First-principles data

substitutional Si on the Ru site at the RuAl(110)/Ti(0001) coincidence interface, most favourable solute site, one atom per 1.26 nm² of interface, 10:18 surface-cell matching, twisted by 5.3°, Ti lattice strained -2.2% and -4.2% by DFT (r2SCAN) (remark: an idealized interface, with no sites tried inside the Ti) → nearest Ru neighbor distance of the Si solute 2.55 angstrom, nearest Al neighbor distance of the Si solute 2.56 angstrom, Bader charge of solute Si -0.85 e, V$_{Voronoi}$ of the Si solute 14.0 Å³